Q: What does HSE06 give for hexagonal BiIrZr6Sb (space group P-6) (remark: doubtful: it includes the strain energy of another functional's geometry)?
A: The E_form is -0.73 eV per atom.

Q: What does PBEsol give for hexagonal Cd3Zn3Ba5 (space group P-6m2)?
A: The E_form is -0.21 eV per atom.

Task: estimate the PBEsol result for monoclinic Pd5CoFe4Ni4 (space group Pm).
Answer: E_form 0.07 eV per atom

Task: estimate the r2SCAN result for monoclinic Co3IrTe8 (space group C2/m) (remark: doubtful: it includes the strain energy of another functional's geometry).
Answer: E_form -0.19 eV per atom

Task: estimate the PBEsol result for TaIrRhZn (space group I-4m2).
Answer: E_form -0.58 eV per atom

Task: estimate the PET-OMAD-S (machine-learned potential) result for tetragonal InPd4Y5 (space group P4/mmm).
Answer: E_form -0.81 eV per atom

Q: What does PBEsol give for Cr3Mo3Ge2 (space group R32)?
A: The E_form is -0.15 eV per atom.

Task: estimate the vdW-DF-C09 result for orthorhombic Bi4Y2La3Sb (space group Imm2) (remark: doubtful: it includes the strain energy of another functional's geometry).
Answer: E_form -1.05 eV per atom

Task: estimate the r2SCAN result for trigonal Mo2ZrSiC4 (space group P3m1).
Answer: E_form 0.02 eV per atom

Q: What does r2SCAN+D3(BJ) give for monoclinic TaSn2TiSe6S2 (space group Pm)?
A: The E_form is -0.79 eV per atom.

Task: estimate the r2SCAN result for orthorhombic Ni7Co2Fe3 (space group Pmmm) (remark: doubtful: it includes the strain energy of another functional's geometry).
Answer: E_form -0.11 eV per atom

Task: estimate the optB86b-vdW result for trigonal NaCsPH (space group P3m1) (remark: doubtful: it includes the strain energy of another functional's geometry).
Answer: E_form -0.38 eV per atom

Q: What does PBEsol give for LaY3Sn4 (space group Cm)?
A: The E_form is -0.83 eV per atom.

Q: What does PBEsol give for orthorhombic Zn3ScMg (space group Cmcm)?
A: The E_form is -0.26 eV per atom.

Task: estimate the PBEsol result for tetragonal Rh2HfY2 (space group P4/mbm).
Answer: E_form -0.65 eV per atom

Q: What does LDA give for CsAlTe2 (space group C2/c) (remark: doubtful: it includes the strain energy of another functional's geometry)?
A: The E_form is -0.79 eV per atom.